With r2SCAN-D4//ωB97X-D3(BJ), we obtain for the gas-phase ligand exchange Ta((CH3)3CN)(N(CH3)2)3 + Al(CH3)2Cl → Ta((CH3)3CN)(N(CH3)2)2Cl + Al(N(CH3)2)(CH3)2 (remark: not checked against measurements) a ΔH$_{rxn}$ at 298 K of -21.2 kJ mol⁻¹. With r2SCAN with semicore states, we obtain for the 60 Ga atoms in gallium zinc oxide (amorphous, 5 Ga per 1 Zn) (pristine, quenched model 5) (remark: such values missed their lab check; a learned potential made the glass) a site-averaged absolute value of C_Q for ⁷¹Ga (all Ga sites) of 18.2 MHz, a mean absolute ⁷¹Ga C_Q of the 37 GaO4 sites of 18.4 MHz and a mean absolute ⁷¹Ga C_Q of the 22 GaO5 sites of 18.0 MHz. Calculations on the reaction Rh(EtCp)(cod)* → Rh(EtCp)* + cod* on Rh(211) precovered with 11.2 H per nm² (1.78 nm² cell, cod: 1,5-cyclooctadiene) with harmonic transition-state theory on optB88-vdW//rev-vdW-DF2 (remark: the same calculation in rev-vdW-DF2 missed its lab check on clean surfaces' barriers; the barrier may be too high, as the path starts above the reactants' lowest state; a lower path, on which other bonds change too, may exist; DFT didn't follow the whole path; may be too fast, as any rise to the separated fragments isn't counted) yield a log10 of the reactive sticking coefficient at 300 °C, neglecting site blocking by the layer of -0.3. With LAK on r2SCAN geometries, we obtain for a Zn atom (bonded to 4 O at 1.91 to 2.02 Å) in amorphous In-Ga-Zn oxide (In:Ga:Zn = 5:1:3) (defect-free, quenched sample 5) (remark: such values missed their lab check; a learned potential made the glass) a ⁶⁷Zn NMR quadrupolar coupling parameter C_Q of 10.1 MHz. With LAK ΔSCF on r2SCAN geometries, we obtain for a Zn atom (neighbours O at 1.97, 1.97, 1.98 and 2.11 Å; nearest metal Ga at 2.95 Å) in a-In–Ga–Zn–O with cation ratio In:Ga:Zn = 2:1:3 (pristine, quenched model 3) (remark: not checked against measurements; a learned potential made the glass) a Zn 2p core-level binding energy shift relative to the Zn average in the defect-free film of -0.03 eV. Calculations on a Hf atom (bonded to 6 O at 1.98 to 2.29 Å; 2.3 Å from the defect's centre; 0.5 Å into the amorphous HfO2 from the interface) at an O vacancy (charge +2; 0.9 Å into the amorphous InGaZnO4 from the interface) in a stack of amorphous HfO2 on amorphous InGaZnO4 with PBEsol ΔSCF on HSE06 geometries (remark: atoms' shifts narrowly missed their lab check; one small model of the interface; includes a wider rearrangement of the stack; the frozen core made Hf's shifts 21% too large in test molecules) yield a defect-induced shift in the Hf 4f binding energy of the same atom of 0.44 eV, an initial-state component of the Hf 4f CLS vs. the same atom in the defect-free cell of 0.48 eV and a contribution of final-state screening to the hafnium 4f XPS shift compared with the same atom without the defect of -0.04 eV. Calculations on SiH$_3$N(C(CH$_3$)(NCH(CH$_3$)$_2$))(CH(CH$_3$)$_2$)* decomposition to SiH$_3$* and iPr-amd* on CoSi$_2$(110) with Co/Si termination (iPr-amd: N,N'-diisopropylacetamidinate) with optB88-vdW//rev-vdW-DF2 (remark: the same calculation in rev-vdW-DF2 missed its lab check; the path may rise further; it probably has a faster way to split; only an estimate, as no saddle converged) yield a TS energy vs. gas-phase reactant of -0.86 eV. Calculations on zb-ZnO:Hf with Hf on 4.17% of cation sites and compensating cation vacancies on 4.17% (no applied stress, one SQS realization with cell contents Zn$_{44}$Hf$_2$O$_{48}$) with LDA (remark: not checked against measurements) yield a ΔE relative to wurtzite of -3.6 meV per formula unit.